[DFT-r2SCAN] LiLuSi [P-62m, no. 189]: enthalpy of formation = -0.63 eV per atom